Formula  Case  Theory  Remark  Result
aqueous reaction Ti(OH)3-NHTi(OH)3 + Cl⁻ (Ti–N cleavage, cluster model of an oxidized Ti nitride surface)  1 M etchant, 3 more waters treated explicitly, bond from the metal to the incoming group forms first  ωB97M-V/C-PCM//B3LYP-D4  this method missed its lab check; a lower path may exist; the metal has fewer neighbors than in many solids, so may react far more easily than its film; the metal may hold too few waters; ωB97M-V's barriers on metals are below measured ones; forms with a further bridge, which can be much lower, were left out  Gibbs energy barrier at 25 °C (largest rise from the reactants or any minimum reached first) 118.3 kJ/mol; log10 of the Eyring rate per bond in s⁻¹ (25 °C, 1 mol/L of etchant) -7.9
breaking of the Si-N bond by F⁻(aq) in silicon nitride modeled as the cluster Si(NH2)F2-N(SiH3)2  3 additional explicit H₂O, etchant at 1 mol L⁻¹, associative reaction path  LC-ωPBE-D3(BJ)/SMD//B3LYP-D4  this method missed its lab check; probably overstates the barrier, as another protonated group would leave first; ωB97M-V's Si-N barriers are far below those from measured etch rates  Gibbs energy barrier at 25 °C (largest rise from the reactants or any minimum reached first) 68.1 kJ/mol; log10 of the Eyring rate per bond in s⁻¹ (25 °C, 1 mol/L of etchant) 0.9
breaking of the Y-O bond in a cluster model of Y2O3, YF2(H2O)-OY(OH)2(H2O), on reaction with HF in the aqueous phase  1 M etchant, 3 more waters treated explicitly, bond from the metal to the incoming group forms first  ωB97M-V/C-PCM//B3LYP-D4  this method missed its lab check; the metal has fewer neighbors than in many solids, so may react far more easily than its film; the metal may hold too few waters; ωB97M-V's barriers on metals are below measured ones; forms with a further bridge, which can be much lower, were left out  Gibbs energy barrier at 25 °C (largest rise from the reactants or any minimum reached first) 79.8 kJ/mol; log10 of the Eyring rate per bond in s⁻¹ (25 °C, 1 mol/L of etchant) -1.2
rupture of the silicon–oxygen bond of the low-k organosilicate model compound Si(CH3)(OH)2-OSiH3 by HF in an aqueous medium  3 additional explicit H₂O, etchant at 1 mol L⁻¹, associative reaction path  ωB97M-V/SMD//B3LYP-D4  this method missed its lab check  Gibbs energy barrier at 25 °C (largest rise from the reactants or any minimum reached first) 71.5 kJ/mol; log10 of the Eyring rate per bond in s⁻¹ (25 °C, 1 mol/L of etchant) 0.3; log10 of the second-order Eyring rate constant per bond in L mol⁻¹ s⁻¹ (25 °C, dilute limit) 0.3
the aqueous cleavage of the Si-O bond of Si(OSi(OH)3)F2-OSi(OH)3 (a cluster model of SiO2) by F⁻  3 further explicit waters, etchant at 1 mol/L, associative path  ωB97M-V/C-PCM//B3LYP-D4  this method missed its lab check  Gibbs energy barrier at 25 °C (largest rise from the reactants or any minimum reached first) 56.5 kJ/mol; log10 of the Eyring rate per bond in s⁻¹ (25 °C, 1 mol/L of etchant) 2.9
Ge(GeH3)(OH)2-GeH3 + Cl2 reaction in water (Ge–Ge bond oxidation, Ge cluster model)  microsolvated by 3 additional waters, 1 mol/L etchant, concerted oxidation  ωB97M-V/C-PCM//B3LYP-D4  this method missed its lab check; ωB97M-V's barriers for Ge and SiGe are far above those from measured etch rates  Gibbs energy barrier at 25 °C (largest rise from the reactants or any minimum reached first) 94.7 kJ/mol; log10 of the Eyring rate per bond in s⁻¹ (25 °C, 1 mol/L of etchant) -3.8
the aqueous cleavage of the Si-N bond of Si(NHSiH3)2F-NHSiH3 (a cluster model of silicon nitride) by H2PO4⁻  3 further explicit waters, etchant at 1 mol/L, associative path  PBE0-D3(BJ)/SMD//B3LYP-D4  this method missed its lab check; ωB97M-V's Si-N barriers are far below those from measured etch rates  Gibbs energy barrier at 25 °C (largest rise from the reactants or any minimum reached first) 39.1 kJ/mol; log10 of the Eyring rate per bond in s⁻¹ (25 °C, 1 mol/L of etchant) 5.9
H3PO4-assisted Si(NH2)F2-NHSiH3 + H2O reaction (aqueous Si–N cleavage, silicon nitride cluster model)  3 additional explicit H₂O, etchant at 1 mol L⁻¹, associative reaction path  ωB97M-V/C-PCM//B3LYP-D4  this method missed its lab check; probably overstates the barrier, as another protonated group would leave first; ωB97M-V's Si-N barriers are far below those from measured etch rates  Gibbs energy barrier at 25 °C (largest rise from the reactants or any minimum reached first) 74.7 kJ/mol; log10 of the Eyring rate per bond in s⁻¹ (25 °C, 1 mol/L of etchant) -0.3